Calculated properties

DFT-HSE06 run on Al1 In1 O3, 2D form, in the GaAlO3 lattice (remark: doubtful) finished: VBM depth below vacuum = 9.66 eV